r²SCAN+rVV10 predicts that ScB2N3 (P63/m, #176) has an E_form of -1.2 eV atom⁻¹.
PET-MAD-S 1.6 (machine-learned potential) predicts that InGa3BBi5 (R3m, #160) has a lowest zone-center optical phonon frequency (negative if imaginary) of 25.22 cm-1.